DFT results

With PBEsol on HSE06 geometries, we obtain for the H_i–V_Si pair in 4H-SiC (4H polytype, charge -1, spin 1, on the hexagonal site of Si, about C3v symmetry, nucleus: C with 3 Si at 1.83 Å, with the most spin, mean of 3 alike) an isotropic HFCC for ¹³C of 45.9 MHz, a b(¹³C) (where A∥ = a + 2b) of 20.4 MHz and a net unpaired spin inside the atomic Voronoi polyhedron of 0.465 electrons.